{"formula": "C11b WSi2(110) / 4 atomic planes of rock-salt TiN(001) / C11b WSi2(110) junction", "case": "listed from the bottom up, matched at 6:12:6 surface cells, strained by up to 2.3%, each crystal's close-packed rows turned from the last one's by 3° then 3°", "xc": "r²SCAN", "remark": "an idealized interface", "net Bader charge per area of the lower WSi2 [e/nm²]": -1.2, "net Bader charge per area of the TiN [e/nm²]": 2.5, "net Bader charge per area of the upper WSi2 [e/nm²]": -1.2}